We ran r2SCAN+rVV10 on a shorted BaTiO3-based FeCAP (P4mm phase, (001) orientation) with Al(001) electrodes (16 cation planes thick, ending in TiO2 below and BaO above, fcc Al strained to fit the film, started as one domain) (remark: not checked against measurements) and found that its lowest eigenvalue of the in-plane strain tensor of the electrode matched to the film (tension positive) is -0.5 % and its higher principal misfit strain in the electrode fitted to the film (+ tensile, − compressive) is -0.5 %.

When a shorted capacitor of wurtzite Ga0.67Sc0.33N (0001) between Rh(111) electrodes (8 cation planes thick, ordered alloy with zigzag chains of the rarer cation, fcc Rh strained to fit the film, abrupt single-domain model) is calculated with r2SCAN+rVV10 (remark: not checked against measurements), the lowest eigenvalue of the in-plane strain tensor of the electrode matched to the film (tension positive) is 2.5 % and the higher principal misfit strain in the electrode fitted to the film (+ tensile, − compressive) is 2.5 %.

When (0001)-oriented wurtzite Ga0.67Sc0.33N between short-circuited vanadium-terminated VN(111) electrodes (monodomain film with 8 cation planes, chemically ordered with the minority cation in zigzag chains, lattice mismatch taken up by straining the rocksalt VN) is calculated with r2SCAN+rVV10 (remark: not checked against measurements), the lowest eigenvalue of the in-plane strain tensor of the electrode matched to the film (tension positive) is -1.2 % and the higher principal misfit strain in the electrode fitted to the film (+ tensile, − compressive) is -1.2 %.

When the Ir(111)/w-Al0.86B0.14N(0001)/Ir(111) capacitor in short circuit (8 cation layers, ordered zigzag chains of the minority cation, mismatch taken up by straining the fcc Ir, abrupt interfaces, no domain walls) is calculated with r2SCAN+rVV10 (remark: not checked against measurements), the lowest eigenvalue of the in-plane strain tensor of the electrode matched to the film (tension positive) is -1.8 % and the higher principal misfit strain in the electrode fitted to the film (+ tensile, − compressive) is -1.5 %.